Computed values

When the reaction Sn-O-H* + AlMe3 → Sn-O-AlMe2* + CH4 (next cycle's ligand exchange; following O-H* + SnCl4 → O-SnCl3* + HCl and then O-SnCl3* + H2O → O-SnCl2(OH)* + HCl and then O-SnCl2(OH)* + H2O → O-SnCl(OH)2* + HCl and then O-SnCl(OH)2* + H2O → O-Sn(OH)3* + HCl; the grafted Sn is bonded to one O and one OH of the surface) on α-cristobalite SiO2(101) surface with 4.9 single silanol groups/nm² (in-plane supercell area of 1.63 nm²) is calculated with r2SCAN+rVV10 (remark: the starting surface has a lower form), the ΔZPE (adsorbed reactants → transition state) is -0.09 eV, the zero-point vibrational energy (ZPVE) correction to the transition state energy with respect to the isolated reactants is -0.04 eV, the ZPE contribution to the adsorption energy of the intact reactant is 0.05 eV and the ΔZPE (separated reactants → separated products) is 0.03 eV.